Computed values

gaseous TeO, name: tellurium monoxide by G0W0@ωB97X-D3(BJ)//ωB97X-D3(BJ) (remark: not checked against measurements) → binding energy of occupied level 1, counted from the highest, with levels of like energy grouped 9.4 eV, binding energy of occupied level 2, counted from the highest, with levels of like energy grouped 11.2 eV, binding energy of occupied level 3, counted from the highest, with levels of like energy grouped 12.3 eV, binding energy of occupied level 4, counted from the highest, with levels of like energy grouped 13.0 eV, binding energy of occupied level 5, counted from the highest, with levels of like energy grouped 18.2 eV, binding energy of occupied level 6, counted from the highest, with levels of like energy grouped 19.7 eV
bixbyite Y2O3, substitutional Hf on the Y site, Y site in a shell of 6 O, mean radius 2.28 Å, charge states 0 and -1 with net moments of 1 μB and 0 μB respectively, the -1 state being metastable by HISS (remark: a lower electronic state was found; such values missed their lab check) → vertical excitation energy from the defect level to the CBM, initial charge state -1 1.03 eV
beta-Ga2O3, substitutional Li on the Ga site next to substitutional Be on the Ga site, charge -2, spin 1/2, on the Ga site with 4 O at a mean 1.84 Å and the Ga site with 6 O at a mean 2.00 Å, about C1 symmetry, nucleus: Li with 6 O at 1.97 to 2.29 Å, part of the defect, 2.26 Å from the atom with the most spin by DD-PBE0 on HSE06 geometries → ⁷Li Fermi contact coupling A_iso -1.21 MHz, dipolar HFCC A_dip of ⁷Li (A∥ = A_iso + 2A_dip) 1.98 MHz, e²qQ/h for ⁷Li -0.10 MHz, ∫(ρ↑ − ρ↓) dV over the atom's Voronoi cell -0.003 electrons
reaction of HfCl4 with CH3CH2OH to form Hf(CH3CH2O)Cl3 and HCl in the gas phase by r²SCAN-D4//ωB97X-D3(BJ) (remark: the same calculation in ωB97M-V missed its lab check on activation energies; the saddle lies below the separated products) → ΔH‡(298 K) relative to separated reactants on the singlet surface -14.0 kJ/mol
RhSi in Pnma, dissolved Pt, rich limits set by the pure elements or spontaneous vacancies, ignoring other compounds by r²SCAN (remark: this method missed its lab check; this route is in doubt) → equilibrium activation energy for diffusion by the Si vacancy mechanism, relative to its most stable site (Rh-rich limit) 2.73 eV, Si-rich equilibrium activation enthalpy of diffusion via V_Si, with its most stable site as the zero of energy 7.81 eV
α-cristobalite SiO2(101) with a single-silanol density of 4.9 nm⁻², band of the O-H stretch of hydrogen-bonded OH bonded to Si (the higher in wavenumber of 2 such; one mode per cell) at the reacting site before the step Ge-O-H* + Hf(NMe2)4 → Ge-O-Hf(NMe2)3* + HNMe2 (earlier: GeCl4 binds at O-H and loses Cl as HCl, then H2O replaces the grafted group's Cl with OH, releasing HCl (three times)), cell area 1.6 nm² by rev-vdW-DF2 (remark: such values missed their lab check in r2SCAN+rVV10) → vibrational frequency in the harmonic approximation 3468 cm^-1
In-Ga-Zn oxide (amorphous, 3:1:1 metal atomic ratio), In atom (bonded to 5 O; 3.46 Å from the defect) at interstitial H (charge +1; as a hydroxyl; nearest metals In at 2.6 Å, Ga at 2.7 Å, In at 2.7 Å, In at 2.8 Å and In at 2.8 Å) by LAK on r²SCAN geometries (remark: such values missed their lab check, which had only other elements; a learned potential made the glass) → ¹¹⁵In NMR quadrupolar coupling parameter C_Q -173 MHz
surface reaction PH2_ads → PH_ads + H_ads on single-crystal Cu(111) by harmonic transition-state theory on r²SCAN+rVV10//rev-vdW-DF2 (remark: the same calculation in rev-vdW-DF2 missed its lab check on barriers) → log10 kf(200 °C) in s⁻¹ 8.2, log10 kf(300 °C) in s⁻¹ 9.0, log10 kf(400 °C) in s⁻¹ 9.6, log10 of the reverse rate constant in s⁻¹ at 300 °C, per site at unit coverages 7.0
H:Si(100)-2×1 with both atoms of every dimer singly terminated, reaction Si-H* + Cu(hfac)(vtms) → Si-Cu(vtms)* + Hhfac (ligand exchange on a hydrogen-ended surface; vtms = vinyltrimethylsilane), 1.18 nm² supercell by transition-state theory on HSE06-D3(BJ)//r²SCAN+rVV10 (remark: not checked against measurements; crowded by its periodic images; the products lie above the transition state) → base-10 logarithm of the forward reaction rate constant (s⁻¹) from the adsorbed complex at 100 °C 0.9, base-10 logarithm of the forward reaction rate constant (s⁻¹) from the adsorbed complex at 200 °C 3.5, base-10 logarithm of the forward reaction rate constant (s⁻¹) from the adsorbed complex at 300 °C 5.2, base-10 logarithm of the forward reaction rate constant (s⁻¹) from the adsorbed complex at 400 °C 6.4
one adsorbed Ta atom on an Pt(100) substrate by transition-state theory on r²SCAN+rVV10 (remark: this method missed its lab check on barriers; the adatom is metastable, as it's lower once it enters or rearranges the surface; the prefactor is assumed, and may be tenfold off) → adatom-surface atom exchange rate per path at 25 °C 7.8e+09 s⁻¹, adatom-surface atom exchange rate per path at 100 °C 2.5e+10 s⁻¹, adatom-surface atom exchange rate per path at 250 °C 9.7e+10 s⁻¹
monoclinic HfO2 in P21/c, interstitial H next to substitutional Ca on the Hf site, charge 0, spin 1/2, about C1 symmetry, nucleus: O with 1 H at 1.78 Å, 2 Hf at 2.02 to 2.07 Å and 1 Ca at 2.24 Å, 2.76 Å from the atom with the most spin by HSE06 (remark: this charge is never the stable one) → p-orbital spin population in the atom's PAW sphere 0.016 electrons
interstitially incorporated Y in amorphous Si2N2O, in charge state +3, EF = (E_VBM + E_CBM)/2, averaged over the most favourable site per cell by r²SCAN (remark: not checked against measurements; a learned potential made the glass; the guest binds to a flaw of the glass in some cells) → dissolution energy relative to bulk Y 0.13 eV, incorporation energy relative to an isolated Y atom -3.98 eV